LAK gives Mo4C (space group No. 141) (remark: doubtful: it includes the strain energy of another functional's geometry) a ΔEf of 0.31 eV/atom. PET-OMat-S (machine-learned potential) predicts that Ag2SiS3 (space group No. 36) has a ΔEf of -0.38 eV/atom. rev-vdW-DF2 predicts that IrSbS (space group No. 29) (remark: doubtful: it includes the strain energy of another functional's geometry) has a ΔEf of -0.43 eV/atom. SCAN+rVV10 predicts that Zn5CdMgSe7 (space group No. 160) (remark: doubtful: it includes the strain energy of another functional's geometry) has a ΔEf of -0.82 eV/atom. DFT-r2SCAN predicts that YLuZrP3 (space group Cmcm) has a ΔEf of -1.73 eV/atom. rev-vdW-DF2 predicts that CoFe2Mn (space group No. 166) (remark: doubtful: it includes the strain energy of another functional's geometry) has a ΔEf of 0.24 eV/atom. DFT (LDA) gives AuRbCsI (space group No. 216) (remark: doubtful: it includes the strain energy of another functional's geometry) a ΔEf of -0.91 eV/atom. DFT (LDA) predicts that Sn5Pb3O12 (space group P1) (remark: doubtful: it includes the strain energy of another functional's geometry) has a ΔEf of -1.53 eV/atom. DFT-HSE06 predicts that HgZnSTe (space group No. 25) has a ΔEf of -0.50 eV/atom. DFT-HSE06 gives PtZn2O4 (space group No. 65) (remark: doubtful: it includes the strain energy of another functional's geometry) a ΔEf of -1.06 eV/atom. DFT-HSE06 gives Zr6CN5 (space group No. 155) a ΔEf of -1.24 eV/atom. PET-OMat-S (machine-learned potential) predicts that Hf3CN2 (space group No. 71) has a ΔEf of -1.59 eV/atom. rev-vdW-DF2 gives GaV2C (space group No. 160) a ΔEf of -0.55 eV/atom. vdW-DF-cx gives CdNiRhSc (space group No. 216) a ΔEf of -0.46 eV/atom. DFT-PBEsol gives Zn2CdSeTe2 (space group No. 156) a ΔEf of -0.43 eV/atom. PET-MAD-S 1.6 (machine-learned potential) predicts that Cd4Sr (space group No. 139) (remark: doubtful: it relaxed to a cell whose proportions differ from the given one's by over 8%) has a ΔEf of -0.28 eV/atom.